Computed values

We ran optB88-vdW//r2SCAN+rVV10 on the reaction [C5HF6O2]* + HfCl4 → Cl* + [C5HF6O2]HfCl3* at a full inhibitor layer of hexafluoroacetylacetone (enol) (bound by Hhfac → C5HO2F6* + ½ H2; 2.7 per nm²) on bare Cu(111) slab (1.48 nm² supercell) (remark: not checked against measurements; a product has no bond to the surface, and might desorb) and found that its energy of the adsorbed products relative to the separated reactants is -1.48 eV. We ran optB88-vdW//r2SCAN+rVV10 on the reaction O-H* + RuO4 → O-RuO3(OH)* at a full inhibitor layer of butylphosphonic acid (bound by BuPO3H2 + OH* → PC4H10O3* + H2O; 3.4 per nm²), less one molecule per cell, on amorphous SiO2 with 4.1 OH/nm² (1.45 nm² supercell) (remark: not checked against measurements; one patch of a glass that a learned potential made; the slab has a lower form) and found that its energy of the adsorbed products relative to the separated reactants is 0.45 eV. We ran rev-vdW-DF2//r2SCAN+rVV10 on the reaction N-H* + MoO2Br2 → N-MoOBr2(OH)* on AlN(0001) with 75% of the surface Al atoms bearing NH2 and 25% bearing NH3 (1.00 nm² supercell) (remark: not checked against measurements; other bonds change too; the polar slab has an unscreened field) and found that its energy of the adsorbed products relative to the separated reactants, with surface annealing is -0.76 eV. When Al(N(CH3)2)3F* → Al(N(CH3)2)2F* + N(CH3)2* on the Al/Rh-terminated RhAl(110) surface is calculated with rev-vdW-DF2 (remark: this method puts whole depositions too far uphill), the ΔE_rxn (species adsorbed separately) is -0.47 eV.